Simulation summary

r²SCAN+rVV10//rev-vdW-DF2 run on N2O(ads) → N2(ads) + O(ads) on MeCp-covered Rh(111) (1.9 MeCp/nm²), A = 1.57 nm² (remark: the same calculation in rev-vdW-DF2 missed its lab check on clean surfaces' barriers; the slab's lower magnetic state isn't used) finished: forward barrier Ea,fwd, referenced to the adsorbed reactant = 0.17 eV, reverse reaction barrier with respect to separately adsorbed products = 2.59 eV, apparent activation energy relative to the gas-phase reactant = -0.85 eV
r²SCAN+rVV10//rev-vdW-DF2 run on reaction Mo(CH2CHCH2)Cp(CO)2* → MoCp(CO)2* + CH2CHCH2* on Mo(321) (remark: the same calculation in rev-vdW-DF2 missed its lab check; an adsorbate's ring lies on the surface, and has nearly left its metal; DFT didn't follow the whole path) finished: forward barrier Ea,fwd, referenced to the adsorbed reactant = 0.64 eV
RPBE//rev-vdW-DF2 run on reaction Ru(CH3)Cp(CO)2* → Ru(CH3)Cp(CO)* + CO* on Ru(0001) precovered with 6.3 CH3 per nm², A = 1.59 nm² (remark: the layer rearranges into a higher form than its reference, and a lower one may exist; the search may have missed a lower arrangement of the layer; the reactant is unbound in this method, so this means little) finished: forward barrier Ea,fwd, referenced to the adsorbed reactant = 0.22 eV
r²SCAN+rVV10//rev-vdW-DF2 run on reaction Ir(MeCp)(cod)* → Ir(cod)* + (MeCp)* on Ir(211) precovered with 1.1 (MeCp) per nm², 1.82 nm² cell, cod: 1,5-cyclooctadiene (remark: the same calculation in rev-vdW-DF2 missed its lab check on clean surfaces' barriers; an adsorbate's ring lies on the surface, and has nearly left its metal) finished: forward barrier Ea,fwd, referenced to the adsorbed reactant = 0.07 eV